titania(B) (space group C2/m, no. 12), (100) face, 11.7 Å thin film by HSEsol => valence band maximum below the vacuum level 8.63 eV [lab value: TiO2 (anatase, I41/amd): ionisation energy = 7.3 eV (valence band maximum relative to vacuum)]
GeSe2 (space group P-3m1), neutral O interstitial, 27-atom cell by GGA-PBE => mean density of states in a window of roughly ±0.4 eV centred on E$_{F}$ 0.269 states/eV per atom